DFT results

one Sb-for-Si substitution 1.9 Å deep in NbSi2(10-12) with Si termination was studied in rev-vdW-DF2 (remark: this method missed its lab check on pure metals), where its substitution energy E_sub with SbH3 gas minus 3/2 H2 as the Sb reservoir and solid Si as the Si reservoir equals -0.19 eV and its energy of the impurity at this site relative to the same kind of site 4.1 Å deep (negative means more stable here) equals -0.08 eV.
Within r²SCAN+rVV10 on rescaled rev-vdW-DF2 geometries, substitutional C at a lattice site 2.3 Å below the stepped Mo(321) surface (C relaxes off the site) (remark: the same calculation in rev-vdW-DF2 missed its lab check on pure metals; a host atom moved far off its site) is found to have a substitution energy of C for Mo (C referenced to gas-phase CH4 minus 2 H2, Mo to solid Mo) of 2.44 eV and an energy of the impurity at this site relative to the same kind of site 4.0 Å deep (negative means more stable here) of -1.70 eV.
Ge in place of one Ni atom 1.7 Å below the Ni/Si-terminated NiSi(111) surface (axes b < a < c) was studied in BEEF-vdW on rescaled rev-vdW-DF2 geometries (remark: the same calculation in rev-vdW-DF2 missed its lab check on pure metals; metastable, as the impurity lies over 1 eV lower away from the site), where its formation energy of substitutional Ge on the Ni site, referenced to solid Ge and ferromagnetic solid Ni equals 2.34 eV and its energy of the impurity at this site relative to the same kind of site 4.0 Å deep (negative means more stable here) equals -0.57 eV.
one tungsten atom incorporated on the titanium sublattice of C54-type TiSi2 at 1.8 Å below the silicon-terminated (111) face (axes a < b < c) was studied in BEEF-vdW on rescaled rev-vdW-DF2 geometries (remark: the same calculation in rev-vdW-DF2 missed its lab check on pure metals; the clean surface is partly reconstructed), where its reaction energy ΔE for host + W(s) → W-substituted host + Ti(s) equals 1.15 eV and its energy of the impurity at this site relative to the same kind of site 4.7 Å deep (negative means more stable here) equals 0.42 eV.
substitutional I at the Ru site 4.2 Å below the Al/Ru-terminated RuAl(110) surface was studied in rev-vdW-DF2 (remark: this method missed its lab check on pure metals), where its substitution energy of I for Ru (I referenced to gas-phase HI minus ½ H2, Ru to solid Ru) equals 3.67 eV.
a single silver solute atom on a substitutional site 2.2 Å below the (111) surface of rhodium was studied in r²SCAN+rVV10 on rescaled rev-vdW-DF2 geometries (remark: the same calculation in rev-vdW-DF2 missed its lab check on pure metals; the slab may have a lower magnetic state), where its reaction energy ΔE for host + Ag(s) → Ag-substituted host + Rh(s) equals 1.14 eV and its energy of the impurity at this site relative to the same kind of site 4.3 Å deep (negative means more stable here) equals -0.10 eV.
a single manganese solute atom on a substitutional site 4.2 Å below the (0001) surface of ruthenium was studied in r²SCAN+rVV10 on rescaled rev-vdW-DF2 geometries (remark: the same calculation in rev-vdW-DF2 missed its lab check on pure metals), where its ΔE_subst with atomic Mn(g) as source and Ru(s) as sink equals -3.39 eV.
a single sulfur solute atom on a substitutional site 2.5 Å below the (110) surface of copper was studied in rev-vdW-DF2 (remark: this method missed its lab check on pure metals), where its E_f(S_Cu) referenced to H2S(g) − H2(g) and solid Cu equals 0.51 eV and its energy of the impurity at this site relative to the same kind of site 3.7 Å deep (negative means more stable here) equals -0.05 eV.
substitutional W at the Si site 0.6 Å below the Co/Si-terminated CoSi(100) surface was studied in rev-vdW-DF2 (remark: this method missed its lab check on pure metals; the clean slab may be magnetic), where its reaction energy ΔE for host + W(s) → W-substituted host + Si(s) equals 1.74 eV.
Zn in place of one Si atom 1.9 Å below the Si-terminated PtSi(011) surface (axes b < a < c) was studied in BEEF-vdW on rescaled rev-vdW-DF2 geometries (remark: the same calculation in rev-vdW-DF2 missed its lab check on pure metals), where its reaction energy ΔE for host + Zn(s) → Zn-substituted host + Si(s) equals 0.28 eV and its energy of the impurity at this site relative to the same kind of site 5.1 Å deep (negative means more stable here) equals 0.42 eV.
Mo in place of one Si atom in the top plane of the Si-terminated MnP-type RhSi(011) surface (axes b < a < c) was studied in RPBE on rescaled rev-vdW-DF2 geometries (remark: the same calculation in rev-vdW-DF2 missed its lab check on pure metals; magnetic, but relaxed without spin), where its reaction energy ΔE for host + Mo(s) → Mo-substituted host + Si(s) equals 3.23 eV.
substitutional P at a lattice site 0.7 Å below the stepped Ir(211) surface was studied in rev-vdW-DF2 (remark: this method missed its lab check on pure metals), where its substitution energy E_sub with PH3 gas minus 3/2 H2 as the P reservoir and solid Ir as the Ir reservoir equals -0.81 eV and its energy of the impurity at this site relative to the same kind of site 4.6 Å deep (negative means more stable here) equals -1.88 eV.